formula, system, method, remark, result
O interstitial near the amorphous HfO2/amorphous Al2O3 interface, "0.1 Å into the amorphous Al2O3 from interface 2, bonded to 1 Al + 2 Hf + 1 O at charge 0, bonded to 1 Al + 2 Hf at charge -2, Fermi level at the VBM of amorphous HfO2, against O2 molecules", HSE06, one site in one model; not converged with the cell's size; not checked against measurements, E_f (q = 0) 0.90 eV; E_f (q = -1) 2.88 eV
Ru(C6H6)* on Al-terminated RuAl(100) precovered with 9.3 Al*/nm², cell cross-section 1.07 nm^2, rev-vdW-DF2, -, minimum adsorbate–surface Ru–Al distance 2.56 Å; largest Ru-C bond length inside the adsorbate 2.30 Å; maximum C-C bond length within the adsorbate 1.43 Å